When PdNi2La2 [P4/mbm, tetragonal] is calculated with r²SCAN, the states at the Fermi level is 0.63 per eV per atom.
When Ba2GdC2O6F3 [Pbcn, orthorhombic] is calculated with r²SCAN, the quadrupole coupling size (Gd) is 96.7 MHz, the highest NQR line (Gd) is 50.7 MHz, the field gradient Vzz (C) is 2.96 ×10²¹ V/m² and the field gradient's asymmetry (C) is 0.10.
When Pt2MoV [P4/mmm, tetragonal] is calculated with r²SCAN, the Curie temperature is 489 K, the mean field temperature is 603 K, the Curie Weiss temperature is 603 K and the magnon bandwidth is 431 meV.
We ran r2SCAN+rVV10 on SnGeSe3 [P21/c, monoclinic] and found that its electrons per atom (filled shells, Se 4p) is 4.4 and its band centre from the valence band top (filled shells, Se 4p) is -2.66 eV.
When Ir2TiZr [Cmcm, orthorhombic] is calculated with r²SCAN, the states at the Fermi level is 0.39 per eV per atom.
When Au2F5 [P-1, triclinic] is calculated with r²SCAN, the mean electron mass is 3.10 electron masses.
When La4YAs5 [I4/m] is calculated with r2SCAN+rVV10, the permittivity at 633 nm (ε1) is 8.3 and the permittivity at 633 nm (ε2) is 8.8.
We ran r2SCAN+rVV10 on C7H10B2O5 [P-1, triclinic] and found that its elastic constant (C24) is 6.8 GPa, its elastic constant (C25) is 2.8 GPa, its elastic constant (C26) is 2.1 GPa, its elastic constant (C34) is 9.2 GPa, its elastic constant (C35) is 11.3 GPa and its elastic constant (C36) is 6.0 GPa.
We ran r²SCAN on Cu3Li2SbO8 [R-3, rhombohedral] and found that its nearest neighbours (Cu–O) is 1.84 Å, its nearest neighbours (Sb–O) is 1.99 Å and its nearest neighbours (Li–O) is 2.02 Å.
When Mn2Pd5Sb [Pbam] is calculated with r²SCAN, the net moment is 0.00 μB per atom.
When Hg3Te2I2 [C2/c, monoclinic] is calculated with r2SCAN+rVV10, the mean Bader charge (Hg) is 0.27 e, the mean Bader charge (Te) is 0.06 e and the mean Bader charge (I) is -0.47 e.
We ran r2SCAN with spin–orbit coupling on CoFe2Hf3 [P4/mmm, tetragonal] and found that its magnetic anisotropy constant is 1.58 MJ/m³ and its magnetic anisotropy energy is 0.31 meV per magnetic atom.
We ran r²SCAN on GaZn2Rh4V [P4/mmm, tetragonal] and found that its electrons per atom (filled shells, V 3d) is 3.7, its band centre from the Fermi level (filled shells, V 3d) is -2.98 eV, its electrons per atom (filled shells, Rh 4d) is 8.5, its band centre from the Fermi level (filled shells, Rh 4d) is -3.10 eV, its electrons per atom (filled shells, Zn 3d) is 10 and its band centre from the Fermi level (filled shells, Zn 3d) is -7.53 eV.
We ran r²SCAN on Sn12Pd4Sr [Im-3, cubic] and found that its colour CIELAB (L*) is 85, its colour CIELAB (a*) is -3, its colour CIELAB (b*) is 1 and its colour CIELAB (C*) is 3.
When IrRh2Fe2Y2B4 [Fmmm, orthorhombic] is calculated with r²SCAN, the states at Fermi level with spin-orbit coupling is 0.38 per eV per atom and the cohesive energy with spin-orbit coupling is 5.96 eV/atom.
When TaMnMg2N4 [P2/m, monoclinic] is calculated with r²SCAN, the field gradient Vzz (Mn) is 3.49 ×10²¹ V/m², the field gradient's asymmetry (Mn) is 0.15, the quadrupole coupling size (Mn) is 27.8 MHz, the highest NQR line (Mn) is 8.31 MHz, the field gradient Vzz (Ta) is -26.6 ×10²¹ V/m² and the field gradient's asymmetry (Ta) is 0.01.
When HoRbSe2 [R-3m, rhombohedral] is calculated with r2SCAN+rVV10, the mean Bader basin volume (Rb) is 27.9 Å³, the mean Bader basin volume (Ho) is 16.2 Å³ and the mean Bader basin volume (Se) is 37.3 Å³.
We ran r²SCAN on AuSc3Si3 [C2/m, monoclinic] and found that its mean Bader charge (Sc) is 1.51 e, its mean Bader charge (Au) is -1.57 e and its mean Bader charge (Si) is -0.99 e.
We ran r2SCAN+rVV10 shifted to the HSE06 gap on NaGeVSe3 [P21/m, monoclinic] and found that its refractive index at long wavelengths is 3.72, its electronic permittivity is 13.9, its refractive index at 589 nm is 3.47, its birefringence at long wavelengths is 1.150, its birefringence at 589 nm is 1.100 and its onset of direct absorption at 1 per μm is 0.29 eV.
We ran r²SCAN on IrY3C4 [Immm, orthorhombic] and found that its reflectance (450 nm) is 40 %, its reflectance (550 nm) is 38 %, its reflectance (633 nm) is 35 % and its reflectance (650 nm) is 35 %.
When Sc2Ru2Si2C [C2/m] is calculated with r²SCAN, the colour CIELAB (L*) is 75, the colour CIELAB (a*) is 0.00, the colour CIELAB (b*) is 3 and the colour CIELAB (C*) is 3.
We ran r2SCAN+rVV10 on Bi2Eu [Cmcm, orthorhombic] and found that its mean Bader basin volume (Eu) is 21.7 Å³ and its mean Bader basin volume (Bi) is 35.9 Å³.
We ran r2SCAN+U on MnSO4F [P-1, triclinic] and found that its elastic constant (C44) is 35.3 GPa, its elastic constant (C55) is 45.4 GPa, its elastic constant (C66) is 17.1 GPa, its elastic constant (C14) is -4.6 GPa, its elastic constant (C15) is -21.7 GPa and its elastic constant (C16) is 19.1 GPa.
We ran r²SCAN on AlMnCr4 [P4/mmm, tetragonal] and found that its colour CIELAB (L*) is 75, its colour CIELAB (a*) is 0.00, its colour CIELAB (b*) is -1 and its colour CIELAB (C*) is 1.